DFT results

| crystal | space group | system | functional | result |
|---|---|---|---|---|
| Cs1 Na1 O3 Sn1 | Cmcm, orthorhombic | 1s core orbital of sodium | HSE06 | EB referred to the valence-band maximum (VBM) 1067.75 eV |
| Ge1 In7 Ir1 O8 | F-43m, cubic | 1s core orbital of oxygen, reference: IrO2, in space group 136 | r²SCAN | EB referred to the valence-band maximum (VBM) 529.35 eV; core-level ΔEb -0.65 eV; initial-state CLS -1.66 eV; screening contribution to ΔEB 1.01 eV |